Calculations on Co₂La₂CSi₂ (C2/m) with PBEsol yield an enthalpy of formation of -0.62 eV/atom. Calculations on ZnSb₂SeSCl₂ (Cm) with HSE06 yield a computed band gap of 1.80 eV. Calculations on Mg6Ni2Ag (P-3m1) (on the lattice of Mg6Ir2Ag) with HSE12s yield a computed band gap of 0.00 eV. Calculations on Ge₂Sn₄Se₅Te (P3m1) with LDA (remark: doubtful: it includes the strain energy of another functional's geometry) yield an enthalpy of formation of -0.33 eV/atom. With r2SCAN, we obtain for PdNi (Pmma) (external pressure of 9 GPa) a net magnetic moment μ of 0.61 μ_B/atom. With PET-OMAD-S+D3(BJ) (machine-learned potential), we obtain for VNb₂TaN₄ (Pmm2) (remark: without LO-TO splitting) a maximum zone-center phonon frequency (no LO-TO splitting) of 663 cm^-1. With r2SCAN, we obtain for a two-dimensional (2D) nanosheet of BiOI (in-plane ε_xx = ε_yy = +2.25%) an E_vac − E_CBM of 5.06 eV. With HSE06, we obtain for GaNiLa₂O₆ (C2/m) (AFM stacking of FM (010) layers) a computed band gap of 1.84 eV. Calculations on Ni₂CrCa₅O₈ (P4/mmm) with HSEsol yield a computed band gap of 0.00 eV. Calculations on ZrSr₂O₂Se₂ (I4/mmm) (with the lattice vectors of Sr₂ZrO₂S₂) with r2SCAN yield a computed direct band gap of 2.073 eV. Calculations on Co₃AlSc₂ (R3̄m) with PBEsol yield a cell volume per atom of 13.7 A^3/atom. Calculations on Zn₂PdMg₄ (R3̄m) with BEEF-vdW yield a N(E) within ~0.2 eV of E_F of 0.325 states/eV per atom. With rSCAN, we obtain for Ti₂V₂O₇ (Fd3̄m) a net magnetic moment μ of 0.36 μ_B/atom. Calculations on AgPS (Pnma) (external pressure of 2 GPa) with HSE06 yield a cell volume per atom of 20.3 A^3/atom. Calculations on PdRuTi₆ (Pm3̄) with MACE-MPA-0 (machine-learned potential) (remark: doubtful: the cell is unstable against strain in DFT) yield a Hill shear modulus of 18.92 GPa, a VRH Young's modulus of 54.32 GPa, an elastic modulus C11 of 167.5 GPa, an elastic modulus C12 of 127.0 GPa, an elastic modulus C44 of 18.07 GPa and a polycrystalline Poisson's ratio ν (Hill average) of 0.436. With PBEsol+DMFT, we obtain for Ni₄Pt₃Fe₄Mn (Pmmm) a maximum long-time d-shell magnetic moment in the paramagnetic phase of 3.718 Bohr magnetons and a largest unscreened (instantaneous) d-shell local moment of 3.857 Bohr magnetons.